We ran DFT-LDA on VAu2 in Immm, #71 and found that its N(E) within ~0.4 eV of E_F is 1.133 states/eV per atom, its degree of spin polarisation around E_F is 52.25 % and its maximum atom-resolved spin moment is 1.301 Bohr magnetons.

We ran HSE06 hybrid DFT on L12 TaCo3 in Pm-3m, #221 and found that its N(E) within ~0.4 eV of E_F is 0.392 states/eV per atom.

We ran HSEsol on MnCoZn2 in P4/mmm, #123 and found that its N(E) within ~0.4 eV of E_F is 0.242 states/eV per atom, its degree of spin polarisation around E_F is -3.41 % and its maximum atom-resolved spin moment is 3.905 Bohr magnetons.

We ran GFN1-xTB (tight binding) on ZrSe2 in R3m (remark: doubtful: it relaxed to a cell whose proportions differ from the given one's by over 8%) and found that its N(E) within ~0.4 eV of E_F is 1.007 states/eV per atom, its Voigt–Reuss–Hill shear modulus is 10.31 GPa, its Young's modulus (Voigt–Reuss–Hill average) is 28.78 GPa, its C11 is 102.8 GPa, its C12 is 44.50 GPa and its C13 is 17.86 GPa.

We ran DFT (PBEsol) on MnNi2Pd2Cu3 in P4/mmm (2 + 2 superlattice) (remark: not the ground state) and found that its N(E) within ~0.4 eV of E_F is 0.940 states/eV per atom, its degree of spin polarisation around E_F is 5.02 %, its maximum atom-resolved spin moment is 3.365 Bohr magnetons, its MAE (positive for easy axis) is 0.012 meV atom⁻¹, its magnetocrystalline anisotropy energy density (positive for an easy axis) is 0.159 MJ/m³ and its orbital magnetic moment of the most magnetic element is 0.014 Bohr magnetons.

When TaNbAl6 in P4/mmm, #123 (m/n superlattice, m = 1, n = 1) is calculated with MS-PBEl, the N(E) within ~0.4 eV of E_F is 0.171 states/eV per atom.

We ran MVS on TiVMo2Se4Te4 in P3m1, #156 (m/n superlattice, m = 1, n = 1) and found that its N(E) within ~0.4 eV of E_F is 0.336 states/eV per atom, its degree of spin polarisation around E_F is 8.43 % and its maximum atom-resolved spin moment is 1.219 Bohr magnetons.

When Ba2Sr2Hg3Ga in Pm (2 + 2 superlattice) is calculated with r2SCAN meta-GGA, the N(E) within ~0.4 eV of E_F is 0.816 states/eV per atom.

We ran DFT (PBEsol) on Sc4CoZnGa2 in R-3m, #166 and found that its N(E) within ~0.4 eV of E_F is 0.569 states/eV per atom, its degree of spin polarisation around E_F is 3.61 % and its maximum atom-resolved spin moment is 0.884 Bohr magnetons.

We ran DFT-LDA on AgSbTe in Pnma, #62 and found that its N(E) within ~0.4 eV of E_F is 0.154 states/eV per atom.

We ran PBEsol+SOC on SmMnGa in P4/nmm, #129 and found that its N(E) within ~0.4 eV of E_F is 2.882 states/eV per atom, its maximum atom-resolved spin moment is 5.454 Bohr magnetons and its maximum on-site orbital magnetic moment (absolute value) is 1.874 Bohr magnetons.

When PtCu3 in I4/mmm is calculated with DFT-LDA, the N(E) within ~0.4 eV of E_F is 0.332 states/eV per atom.

We ran DFT-LDA on Ta4Al3Si3 in P2/c, #13 (m/n superlattice, m = 2, n = 2) and found that its N(E) within ~0.4 eV of E_F is 0.414 states/eV per atom.

When ScHfRuCo in P4mm, #99 is calculated with AM05, the N(E) within ~0.4 eV of E_F is 0.473 states/eV per atom, the degree of spin polarisation around E_F is 3.74 % and the maximum atom-resolved spin moment is 0.313 Bohr magnetons.

When V2MnAl in P42/mmc is calculated with SCAN, the N(E) within ~0.4 eV of E_F is 0.758 states/eV per atom.

When BaSi2 (barium silicide) in P6/mmm, #191 is calculated with DFT-LDA, the N(E) within ~0.4 eV of E_F is 0.509 states/eV per atom.

When ZrTaSiGe3 in Pmm2, #25 (m/n superlattice, m = 2, n = 2) is calculated with HISS, the N(E) within ~0.4 eV of E_F is 0.349 states/eV per atom.

When Ni2CuAuSn8 in P4/mmm, #123 (m/n superlattice, m = 1, n = 1) is calculated with r2SCAN meta-GGA, the N(E) within ~0.4 eV of E_F is 0.394 states/eV per atom.

When Co8N in Fm-3m, #225 is calculated with SOGGA, the N(E) within ~0.4 eV of E_F is 1.087 states/eV per atom, the degree of spin polarisation around E_F is -50.84 % and the maximum atom-resolved spin moment is 1.889 Bohr magnetons.

When TaNbS4 in P-3m1, #164 (m/n superlattice, m = 2, n = 2) is calculated with rVV10, the N(E) within ~0.4 eV of E_F is 0.523 states/eV per atom.

When Ti3Hf in P63/mmc is calculated with AM05, the N(E) within ~0.4 eV of E_F is 1.281 states/eV per atom.

We ran r2SCAN meta-GGA on Rh10SnPb in Cmmm, #65 (m/n superlattice, m = 1, n = 1) and found that its N(E) within ~0.4 eV of E_F is 1.179 states/eV per atom.

We ran r2SCAN meta-GGA on BaAg2SbAs in I4mm, #107 (m/n superlattice, m = 1, n = 1) and found that its N(E) within ~0.4 eV of E_F is 0.342 states/eV per atom.

When TaMo3 in P4/mmm, #123 is calculated with r2SCAN meta-GGA, the N(E) within ~0.4 eV of E_F is 0.483 states/eV per atom.

We ran WC on NbPtSi in Pnma and found that its N(E) within ~0.4 eV of E_F is 0.574 states/eV per atom.

We ran OFR2 on V2Cu2AlIn in P4mm, #99 (m/n superlattice, m = 1, n = 1) and found that its N(E) within ~0.4 eV of E_F is 0.571 states/eV per atom.

We ran DFT-LDA on hcp elemental ruthenium and found that its N(E) within ~0.4 eV of E_F is 0.821 states/eV per atom.

We ran DFT-LDA on UOTe (uranium oxide telluride) in P4/nmm, #129 (remark: doubtful) and found that its N(E) within ~0.4 eV of E_F is 1.753 states/eV per atom and its degree of spin polarisation around E_F is 85.88 %.

When TiRu2 in Cmmm, #65 is calculated with DFT (PBEsol), the N(E) within ~0.4 eV of E_F is 1.145 states/eV per atom, the Voigt–Reuss–Hill shear modulus is 71.83 GPa, the Young's modulus (Voigt–Reuss–Hill average) is 196.3 GPa, the ω_max(Γ) of the simulation cell is 247.2 1/cm, the VRH Poisson's ratio is 0.367 and the longitudinal wave velocity of the polycrystalline aggregate is 5.885 km s⁻¹.

When Y6Ga2CN in P4/mmm, #123 (m/n superlattice, m = 1, n = 1) is calculated with rSCAN, the N(E) within ~0.4 eV of E_F is 0.300 states/eV per atom.

When TiSe2 (titanium(IV) selenide) in R-3m, #166 is calculated with MGGAC, the N(E) within ~0.4 eV of E_F is 0.228 states/eV per atom.

We ran BLYP on Rh2Ag in P-3m1, #164 and found that its N(E) within ~0.4 eV of E_F is 1.452 states/eV per atom.